Simulation summary

Crystal & Symmetry & Case & Functional & Remark & Result \\
\hline
alpha-Al$_2$O$_3$ & - & defect pair of substitutional Ge on the Al site and an Al monovacancy, charge 0, spin 1, about C1 symmetry, nucleus: O with 4 Al at 1.86 to 2.04 Å, 2.3 Å from the atom with the most spin, mean of 2 alike & HSE06 & the ground state is unsure & PAW-sphere p spin population of the atom 0.114 electrons \\
monoclinic HfO2 & P21/c & In on Hf's site next to a vacancy of O, charge -2, spin 1/2, on the O site with 3 Hf at a mean 2.08 Å, about C1 symmetry, nucleus: O with 3 Hf at 2.04 to 2.14 Å, 3.78 Å from the atom with the most spin & HSE06 & - & PAW-sphere p spin population of the atom 0.005 electrons \\
α-quartz SiO$_2$ & - & defect pair of substitutional F on the O site and a Si monovacancy, charge -2, spin 1/2, about C1 symmetry, nucleus: O with 1 Si at 1.58 Å, 2.29 Å from the atom with the most spin & HSE06 & HSE06, which gave the structure, may spread the hole too far & PAW-sphere p spin population of the atom 0.265 electrons \\
cubic Y$_2$O$_3$ & Ia$\bar{3}$ & defect pair of an O monovacancy and an O monovacancy, charge -1, spin 1/2, about C2 symmetry, nucleus: O with 4 Y at 2.22 to 2.30 Å, 4.54 Å from the atom with the most spin, mean of 2 alike & HSE06 & - & PAW-sphere p spin population of the atom 0.005 electrons \\
rutile TiO2 & P42/mnm & vacancy of O next to a vacancy of Ti, charge -1, spin 1/2, about C1 symmetry, nucleus: Ti with 6 O at 1.75 to 2.14 Å, 1.98 Å from the atom with the most spin & HSE06 & this charge is never the stable one & PAW-sphere p spin population of the atom -0.002 electrons; N$_d$↑ − N$_d$↓ in the atom's PAW sphere -0.025 electrons \\
zircon-type HfSiO$_4$ & - & defect pair of an O monovacancy and a Si monovacancy, charge -1, spin 1/2, about C1 symmetry, nucleus: O with 2 Hf at 1.92 to 1.99 Å, 2.58 Å from the atom with the most spin & HSE06 & this charge is never the stable one & PAW-sphere p spin population of the atom 0.019 electrons \\
monoclinic ZnGaInO$_4$ & P2/m & N interstitial, Ga and Zn ordered in rows, charge +2, spin 1/2, about Cs symmetry, nucleus: O with 1 N at 1.36 Å and 1 Ga at 1.95 Å, 1.36 Å from the atom with the most spin & HSE06 & - & PAW-sphere p spin population of the atom 0.083 electrons \\
monoclinic ZrHfO$_4$ & Pc & substitutional Fe on the Hf site, polar orthorhombic phase, Hf and Zr in alternate (001) planes, charge 0, spin 3, about C1 symmetry, nucleus: O with 1 Fe at 2.09 Å, 1 Hf at 2.31 Å and 1 Zr at 2.32 Å, 2.09 Å from the atom with the most spin & HSE06 & a lower, rearranged state exists & PAW-sphere p spin population of the atom 0.724 electrons \\